DFT results

According to HSEsol, tin-site germanium (Ge_Sn) in chalcopyrite BeSnAs2 (1 in 8) has a computed largest eigenvalue gap in the neighborhood of the Fermi level of 1.221 eV and a computed gap between the highest occupied and lowest unoccupied levels of 1.221 eV.
At the HSE06@PBE level, orthorhombic Ge1 O8 Si3 in Cmmm shows a computed largest eigenvalue gap in the neighborhood of the Fermi level of 5.412 eV and a computed gap between the highest occupied and lowest unoccupied levels of 5.412 eV.
According to r2SCAN+rVV10, alpha-SnS in Pnma has a computed largest eigenvalue gap in the neighborhood of the Fermi level of 1.002 eV and a computed gap between the highest occupied and lowest unoccupied levels of 1.002 eV. Measurements on it find a band gap of 1.1 eV (orthorhombic, approximate).
According to LDA, Cs substituting for K (4-fold site) in K3TaO8 in I-42m (1 in 6) has a computed largest eigenvalue gap in the neighborhood of the Fermi level of 3.053 eV and a computed gap between the highest occupied and lowest unoccupied levels of 3.053 eV.
According to HSE06@PBE, a neutral oxygen vacancy (V_O) (site 1 of 6) in orthorhombic Hf3 O8 Zr1 in Amm2 (24-atom cell) has a computed largest eigenvalue gap in the neighborhood of the Fermi level of 3.540 eV and a computed gap between the highest occupied and lowest unoccupied levels of 2.244 eV.
According to PBE, orthorhombic hafnium titanate in Pmma has a computed largest eigenvalue gap in the neighborhood of the Fermi level of 2.046 eV and a computed gap between the highest occupied and lowest unoccupied levels of 2.046 eV. Experiment gives HfTiO4 (orthorhombic, Pbcn) an optical gap of 3.42 eV (film, annealed, indirect allowed transition, XPS Hf:Ti 0.38:0.62, optical absorption).
At the PBEsol level, silicon-site tin (Sn_Si) in gamma-nickel orthosilicate (1 in 4) shows a computed largest eigenvalue gap in the neighborhood of the Fermi level of 0.324 eV and a computed gap between the highest occupied and lowest unoccupied levels of 0.324 eV.
At the r2SCAN level, HT-lithium cobalt oxide shows a computed largest eigenvalue gap in the neighborhood of the Fermi level of 1.919 eV and a computed gap between the highest occupied and lowest unoccupied levels of 1.919 eV.
At the r2SCAN level, a neutral zinc vacancy (V_Zn) (site 2 of 5) in monoclinic Mg1 O6 Zn5 in Cm (36-atom cell) (remark: doubtful: the moment doesn't fit the electron count, so bands are partly filled on this k-mesh) shows a computed largest eigenvalue gap in the neighborhood of the Fermi level of 1.769 eV and a computed gap between the highest occupied and lowest unoccupied levels of 0.000 eV.
According to PBE+U, Zn substituting for Ga (site 2 of 2) in ScInGa2O6 in R3 (25% Zn) has a computed largest eigenvalue gap in the neighborhood of the Fermi level of 2.837 eV and a computed gap between the highest occupied and lowest unoccupied levels of 0.000 eV.
According to HSE06, orthorhombic Ga1 N4 Sc3 in Pmmm has a computed largest eigenvalue gap in the neighborhood of the Fermi level of 1.550 eV and a computed gap between the highest occupied and lowest unoccupied levels of 1.550 eV.
According to PBE+D3(BJ), trigonal Hf1 S3 Se1 Zr1 in P3m1 has a computed largest eigenvalue gap in the neighborhood of the Fermi level of 0.409 eV and a computed gap between the highest occupied and lowest unoccupied levels of 0.409 eV.